Computed values

crystal  symmetry  system  method  result
BaMgSeSO8  R3  at 2.5 GPa  HSE06 hybrid DFT  change in volume -4.561 %
SnPt2S3Se3  P3m1, no. 156  (0001) plane strained biaxially by -2.4%  DFT-LDA  calculated band gap 0.39 eV